Computed values

| crystal | symmetry | functional | n(Zr 4d) per atom summed over filled states | centroid of the occupied Zr 4d PDOS (EF = 0) [eV] | n(Ir 5d) per atom summed over filled states | centroid of the occupied Ir 5d PDOS (EF = 0) [eV] | n(Ga 4s) per atom summed over filled states | centroid of the occupied Ga 4s PDOS (EF = 0) [eV] |
|---|---|---|---|---|---|---|---|---|
| ZrIrGa | Pnma | DFT-r2SCAN | 2.9 | -2.79 | 8.0 | -3.19 | 1.1 | -7.38 |